Simulation summary

## HfN₅Nb₂Zr₂ in I4mm, no. 107
MS2 results
volume per atom: 11.3 Å^3/atom

## Hf3Zr2N5 in R-3m, -1.5% biaxial strain in the (0001) plane
DFT (PBEsol) results
volume per atom: 11.3 Å^3/atom

## cubic perovskite CdCsF₃ in Pm3̄m, no. 221, +1% biaxial strain in the (001) plane
DFT (r2SCAN) results
volume per atom: 18.3 Å^3/atom

## Pd4SiGe3 in Pm, at 10 GPa
TPSS results
calculated band gap Eg: 0.00 eV

## GaInO₆Y₂ in P6̄m2, no. 187
GW (G0W0@PBE) results
calculated lowest direct band-gap energy E_dir: 4.170 eV

## AsGa₂In₃Sb₄ in Imm2, no. 44
PET-OMat-S (machine-learned potential) results
softest optical mode frequency at q = 0 (negative if unstable): 33.39 cm-1

## BaFe₉P₅ in P6₃/mmc, no. 194
DFT (PBE) results
largest local spin magnetic moment μ_spin: 1.560 Bohr magnetons

## Cu₂O₂Pb in C2/c, no. 15, -0.75% biaxial strain in the (001) plane
DFT (PBE) results
energy relative to the unstrained structure: 0.612 meV/atom
average of the two in-plane principal stresses (tension taken as positive): -0.456 GPa